Computed values

Crystal  Space group  Functional  V/N [Å³/atom]
C10H10Br2N6O2Zn  #11  r2SCAN+rVV10  11.1
InPtPdMn  #119  DFT-r2SCAN  16.3
Pu2Br2F3  C2/m  r2SCAN+U  20.1
Rh2Zn5Ga  Pbam  DFT-r2SCAN  13.6
GaPdLi2  #216  DFT-r2SCAN  13.8
CoWTi2  #123  DFT-r2SCAN  14.6
calcium selenite  #11  DFT-r2SCAN  13.8
Cs3Sr2NpO6  C2/m  DFT-r2SCAN  20.1
Ir2HoSi2  #129  DFT-r2SCAN  16.4
ZnPtPdLa  #160  DFT-r2SCAN  20.6
Am5CeN6  #12  DFT-r2SCAN  15.8
Sr3ZnGe3  C2/m  DFT-r2SCAN  26.2
AmCuBaSe3  #63  r2SCAN+rVV10  26.2
MnK2Si4O10  #2  r2SCAN+U  14.6
Zn2AgV  #123  DFT-r2SCAN  14.8
YMg3Ga2  Immm  DFT-r2SCAN  21.7